DFT results

| Formula | Theory | Remark | Energy change of the surface reaction, each species adsorbed on its own [eV] |
|---|---|---|---|
| reaction HfCpCl3* + SiI3* → HfCpCl2* + SiClI3* on Si-terminated HfSi(210) (axes b < c < a) | rev-vdW-DF2 | this method puts whole depositions too far uphill; an adsorbate has partly split; a pose with a barely broken bond is lower | 0.33 |